Simulation summary

crystal	system	theory	remark	Bader charge of O (with the core hole, counting its charge) [e]	adsorbate's gain of Bader electrons with the core hole (which overstates the charge transfer)
OH-terminated α-cristobalite SiO2(101) bearing 4.9 single Si–OH groups per square nanometer	O atom (in C4H12NO3Si; bonded to H and O; accepting 2 H bonds from O, donating an H bond to O) of the adsorbed product of the step O-SiMe2(NMe2)* + O3 → O-SiMe2(NMeCH2-OOOH)* (earlier: SiMe2(NMe2)2 binds at O-H and loses NMe2 as HNMe2), coverage 0.61 × 10¹⁴ cm⁻²	r2SCAN on r2SCAN+rVV10 geometries	the product may have lower forms; less sure, as electrons probably drifted into a level that the hole pulls down	-0.40	0.13